Calculations on the N self-interstitial complexed with the N self-interstitial in wurtzite AlN (charge +2, Cs symmetry, local vibrational mode: the 2nd highest of 4, shared by the defect's N and N) with DFT (r2SCAN) yield a ¹⁴N → ¹⁵N isotope shift of the harmonic frequency with both defect N atoms substituted of -36.3 cm^-1 and a harmonic mode shift Δν on ¹⁵N labelling of one ¹⁴N site 1.34 Å away from the defect N of -7.5 cm^-1. With DFT (r2SCAN), we obtain for Si on Ga's site next to Zn on Ga's site in β-Ga2O3 in C2/m (charge +1, at a 4-fold site of Ga, C1 symmetry, local vibrational mode: the 3rd highest of 4, mainly a stretch of O-Si) (remark: its lab check passed, but had no case like this) a ²⁸Si→³⁰Si isotope shift of the harmonic frequency for the defect's Si atom of -7.8 cm^-1 and a ¹⁶O → ¹⁸O isotope shift of the harmonic frequency for an O atom 1.66 Å from the defect Si atom of -20.3 cm^-1. Calculations on Si incorporated on the Ge sublattice complexed with Y incorporated on the Ge sublattice in hexagonal GeO$_{2}$ (charge -1, C1 symmetry, local vibrational mode: the 4th highest of 7, in a phonon gap) with DFT (r2SCAN) (remark: its lab check passed, but had no case like this; the structure may be metastable in r2SCAN; may lie within the host's longitudinal optical band) yield a ²⁸Si→³⁰Si isotope shift of the harmonic frequency for the defect's Si atom of -6.2 cm^-1. With DFT (r2SCAN), we obtain for Sc incorporated on the Hf sublattice complexed with Si incorporated on the Hf sublattice in polar orthorhombic HfO$_{2}$ in No. 29 (charge -1, C1 symmetry, local vibrational mode: the highest of 2) (remark: its lab check passed, but had no case like this; the structure may be metastable in r2SCAN) a ²⁸Si→³⁰Si isotope shift of the harmonic frequency for the defect's Si atom of -8.3 cm^-1 and a ¹⁶O → ¹⁸O isotope shift of the harmonic frequency for an O atom 1.67 Å from the defect Si atom of -10.4 cm^-1.